At the PBEsol level, cesium yttrium nickel arsenide (CsYNi4As4) (space group #12) shows an average nearest-neighbor distance at the 8-coordinate Y site of 2.987 Å.

At the PBEsol level, M'-YTaO4 (space group P2/c) shows an average nearest-neighbor distance at the 8-coordinate Y site of 2.354 Å.